DFT results

## CH2NH adsorbed on Si-terminated NbSi2(10-12)
detailed balance with unit sticking on rev-vdW-DF2 results
remark: this method missed its lab check on binding energies
base-10 logarithm of the desorption rate constant in s⁻¹ at 200 °C: -1.7
base-10 logarithm of the desorption rate constant in s⁻¹ at 300 °C: 1.7
base-10 logarithm of the desorption rate constant in s⁻¹ at 400 °C: 4.1

## cyclic C(CH2CH3)CH2CH2CHCHCH adsorbed on the Mo(321) surface
detailed balance with unit sticking on r²SCAN+rVV10//rev-vdW-DF2 results
remark: the same calculation in rev-vdW-DF2 missed its lab check on binding energies
base-10 logarithm of the desorption rate constant in s⁻¹ at 200 °C: -17.7
base-10 logarithm of the desorption rate constant in s⁻¹ at 300 °C: -11.4
base-10 logarithm of the desorption rate constant in s⁻¹ at 400 °C: -6.9

## Al(CH3)F2 adsorbed on Al-terminated Al3Ti(110)
detailed balance with unit sticking on optB88-vdW//rev-vdW-DF2 results
remark: the same calculation in rev-vdW-DF2 missed its lab check on binding energies
base-10 logarithm of the desorption rate constant in s⁻¹ at 200 °C: -2.0
base-10 logarithm of the desorption rate constant in s⁻¹ at 300 °C: 1.3
base-10 logarithm of the desorption rate constant in s⁻¹ at 400 °C: 3.6

## N2/NiSi(010) (Ni/Si-terminated, axis convention b < a < c)
detailed balance with unit sticking on r²SCAN+rVV10//rev-vdW-DF2 results
remark: the same calculation in rev-vdW-DF2 missed its lab check on binding energies
base-10 logarithm of the desorption rate constant in s⁻¹ at 200 °C: 11.4
base-10 logarithm of the desorption rate constant in s⁻¹ at 300 °C: 12.0
base-10 logarithm of the desorption rate constant in s⁻¹ at 400 °C: 12.3

## NH3 adsorbate on the Si termination of hexagonal MoSi2(10-11)
detailed balance with unit sticking on optB88-vdW//rev-vdW-DF2 results
remark: the same calculation in rev-vdW-DF2 missed its lab check on binding energies
base-10 logarithm of the desorption rate constant in s⁻¹ at 200 °C: 7.3
base-10 logarithm of the desorption rate constant in s⁻¹ at 300 °C: 8.8
base-10 logarithm of the desorption rate constant in s⁻¹ at 400 °C: 9.8

## H2O2 adsorbed on Ir(111)
detailed balance with unit sticking on optB88-vdW//rev-vdW-DF2 results
remark: the same calculation in rev-vdW-DF2 missed its lab check on binding energies
base-10 logarithm of the desorption rate constant in s⁻¹ at 200 °C: 9.0
base-10 logarithm of the desorption rate constant in s⁻¹ at 300 °C: 10.1
base-10 logarithm of the desorption rate constant in s⁻¹ at 400 °C: 10.9

## HF adsorbed on the Si/Ti-terminated Ti5Si3(0001) surface
detailed balance with unit sticking on RPBE//rev-vdW-DF2 results
remark: the same calculation in rev-vdW-DF2 missed its lab check on binding energies; the program warned about an electronic state
base-10 logarithm of the desorption rate constant in s⁻¹ at 200 °C: 12.2
base-10 logarithm of the desorption rate constant in s⁻¹ at 300 °C: 12.6
base-10 logarithm of the desorption rate constant in s⁻¹ at 400 °C: 12.9

## HCN on Si-terminated Mo5Si3(110)
detailed balance with unit sticking on rev-vdW-DF2 results
remark: this method missed its lab check on binding energies
base-10 logarithm of the desorption rate constant in s⁻¹ at 200 °C: -0.3
base-10 logarithm of the desorption rate constant in s⁻¹ at 300 °C: 2.7
base-10 logarithm of the desorption rate constant in s⁻¹ at 400 °C: 4.8

## Ni(CH2CHCH2)Cp adsorbed on Si-terminated NiSi2(111)
detailed balance with unit sticking on optB88-vdW//rev-vdW-DF2 results
remark: the same calculation in rev-vdW-DF2 missed its lab check on binding energies
base-10 logarithm of the desorption rate constant in s⁻¹ at 200 °C: -0.7
base-10 logarithm of the desorption rate constant in s⁻¹ at 300 °C: 2.6
base-10 logarithm of the desorption rate constant in s⁻¹ at 400 °C: 4.8

## Ti(CH3)2Cp2 adsorbed on Si-terminated C54-TiSi2(111)
detailed balance with unit sticking on r²SCAN+rVV10//rev-vdW-DF2 results
remark: the same calculation in rev-vdW-DF2 missed its lab check on binding energies
base-10 logarithm of the desorption rate constant in s⁻¹ at 200 °C: 10.4
base-10 logarithm of the desorption rate constant in s⁻¹ at 300 °C: 11.6
base-10 logarithm of the desorption rate constant in s⁻¹ at 400 °C: 12.3

## PhEt adsorbed on Ru(10-15), PhEt: ethylbenzene
detailed balance with unit sticking on optB88-vdW//rev-vdW-DF2 results
remark: the same calculation in rev-vdW-DF2 missed its lab check on binding energies
base-10 logarithm of the desorption rate constant in s⁻¹ at 200 °C: -8.8
base-10 logarithm of the desorption rate constant in s⁻¹ at 300 °C: -4.1
base-10 logarithm of the desorption rate constant in s⁻¹ at 400 °C: -0.8

## ScBr3 adsorbed on the Al/Sc-terminated Al3Sc(111) surface
detailed balance with unit sticking on optB88-vdW//rev-vdW-DF2 results
remark: the same calculation in rev-vdW-DF2 missed its lab check on binding energies
base-10 logarithm of the desorption rate constant in s⁻¹ at 200 °C: -16.6
base-10 logarithm of the desorption rate constant in s⁻¹ at 300 °C: -10.6
base-10 logarithm of the desorption rate constant in s⁻¹ at 400 °C: -6.5

## CH3CHNCH3 adsorbed on Al/Rh-terminated RhAl(110)
detailed balance with unit sticking on r²SCAN+rVV10//rev-vdW-DF2 results
remark: the same calculation in rev-vdW-DF2 missed its lab check on binding energies
base-10 logarithm of the desorption rate constant in s⁻¹ at 200 °C: 5.3
base-10 logarithm of the desorption rate constant in s⁻¹ at 300 °C: 7.6
base-10 logarithm of the desorption rate constant in s⁻¹ at 400 °C: 9.1

## MoOCl3 adsorbate on the mixed molybdenum/nitrogen termination of beta-Mo2N(001)
detailed balance with unit sticking on optB88-vdW//rev-vdW-DF2 results
remark: the same calculation in rev-vdW-DF2 missed its lab check on binding energies
base-10 logarithm of the desorption rate constant in s⁻¹ at 200 °C: -39.2
base-10 logarithm of the desorption rate constant in s⁻¹ at 300 °C: -28.9
base-10 logarithm of the desorption rate constant in s⁻¹ at 400 °C: -21.7

## TiF3 on the γ-TiAl(110) surface terminated by Al
detailed balance with unit sticking on optB88-vdW//rev-vdW-DF2 results
remark: the same calculation in rev-vdW-DF2 missed its lab check on binding energies
base-10 logarithm of the desorption rate constant in s⁻¹ at 200 °C: -10.2
base-10 logarithm of the desorption rate constant in s⁻¹ at 300 °C: -5.3
base-10 logarithm of the desorption rate constant in s⁻¹ at 400 °C: -1.8

## HN(CH3)2(ads) on IrSi(011) (b < a < c setting) with outermost Si layer
detailed balance with unit sticking on r²SCAN+rVV10//rev-vdW-DF2 results
remark: the same calculation in rev-vdW-DF2 missed its lab check on binding energies
base-10 logarithm of the desorption rate constant in s⁻¹ at 200 °C: -2.9
base-10 logarithm of the desorption rate constant in s⁻¹ at 300 °C: 0.5
base-10 logarithm of the desorption rate constant in s⁻¹ at 400 °C: 2.9

## CH3CH2CH3/HfSi(210) adsorption system (Si-terminated surface, crystal axes chosen so that b < c < a)
detailed balance with unit sticking on rev-vdW-DF2 results
remark: this method missed its lab check on binding energies
base-10 logarithm of the desorption rate constant in s⁻¹ at 200 °C: 10.8
base-10 logarithm of the desorption rate constant in s⁻¹ at 300 °C: 11.5
base-10 logarithm of the desorption rate constant in s⁻¹ at 400 °C: 12.0

## N(CH3)3 adsorbed on the Al/Co-terminated CoAl(110) surface
detailed balance with unit sticking on r²SCAN+rVV10//rev-vdW-DF2 results
remark: the same calculation in rev-vdW-DF2 missed its lab check on binding energies; the slab's lower magnetic state isn't used
base-10 logarithm of the desorption rate constant in s⁻¹ at 200 °C: 7.2
base-10 logarithm of the desorption rate constant in s⁻¹ at 300 °C: 8.8
base-10 logarithm of the desorption rate constant in s⁻¹ at 400 °C: 9.9

## AlF2I adsorbed on the Al/Ni-terminated NiAl(110) surface
detailed balance with unit sticking on RPBE//rev-vdW-DF2 results
remark: the same calculation in rev-vdW-DF2 missed its lab check on binding energies; a bond is so stretched that an adsorbate may be little more than its pieces
base-10 logarithm of the desorption rate constant in s⁻¹ at 200 °C: 6.1
base-10 logarithm of the desorption rate constant in s⁻¹ at 300 °C: 8.0
base-10 logarithm of the desorption rate constant in s⁻¹ at 400 °C: 9.2

## CO adsorbed on Ru/Si-terminated CsCl-type RuSi(110)
detailed balance with unit sticking on rev-vdW-DF2 results
remark: this method missed its lab check on binding energies
base-10 logarithm of the desorption rate constant in s⁻¹ at 200 °C: -2.3
base-10 logarithm of the desorption rate constant in s⁻¹ at 300 °C: 0.8
base-10 logarithm of the desorption rate constant in s⁻¹ at 400 °C: 3.0

## Al(N(CH3)2)2(CH3O) adsorbed on Al-terminated Al3Ta(110)
detailed balance with unit sticking on r²SCAN+rVV10//rev-vdW-DF2 results
remark: the same calculation in rev-vdW-DF2 missed its lab check on binding energies
base-10 logarithm of the desorption rate constant in s⁻¹ at 200 °C: -16.9
base-10 logarithm of the desorption rate constant in s⁻¹ at 300 °C: -10.2
base-10 logarithm of the desorption rate constant in s⁻¹ at 400 °C: -5.6

## CH3CCH adsorbed on Hf/N-terminated HfN(100)
detailed balance with unit sticking on rev-vdW-DF2 results
remark: this method missed its lab check on binding energies; the program warned about an electronic state
base-10 logarithm of the desorption rate constant in s⁻¹ at 200 °C: -0.5
base-10 logarithm of the desorption rate constant in s⁻¹ at 300 °C: 2.4
base-10 logarithm of the desorption rate constant in s⁻¹ at 400 °C: 4.5

## SiI3OC(CH3)(CHC(CH3)(O)) adsorbed on Si-terminated MnP-type RhSi(011) (axes b < a < c)
detailed balance with unit sticking on rev-vdW-DF2 results
remark: this method missed its lab check on binding energies; a lower, chelated state may have been missed
base-10 logarithm of the desorption rate constant in s⁻¹ at 200 °C: -6.4
base-10 logarithm of the desorption rate constant in s⁻¹ at 300 °C: -1.9
base-10 logarithm of the desorption rate constant in s⁻¹ at 400 °C: 1.3

## RuO3 on Al-terminated RuAl(100)
detailed balance with unit sticking on RPBE//rev-vdW-DF2 results
remark: the same calculation in rev-vdW-DF2 missed its lab check on binding energies
base-10 logarithm of the desorption rate constant in s⁻¹ at 200 °C: -37.2
base-10 logarithm of the desorption rate constant in s⁻¹ at 300 °C: -27.5
base-10 logarithm of the desorption rate constant in s⁻¹ at 400 °C: -20.7